Calculated properties

At the r2SCAN level, an O atom (bonded to 1 In and 2 Ga; 3.02 Å from the defect) (the higher in shift of 2 such) at interstitial H (charge +1; as a hydroxyl; nearest metals Ga at 2.5 Å, Ga at 2.6 Å, In at 2.6 Å, Ga at 2.9 Å and Zn at 3.1 Å) in amorphous InGaZnO₄ (a-InGaZnO₄) (remark: not checked against measurements; a learned potential made the glass; without the cell's charged background, about 0.2 eV higher per unit of positive charge; with the core hole its sign may differ) shows an initial-state O 1s core-level shift (CLS) from the mean O binding energy in the defect-free film of 0.08 eV and a ΔEB(O 1s, initial state) with respect to the same site in the defect-free cell of 0.32 eV.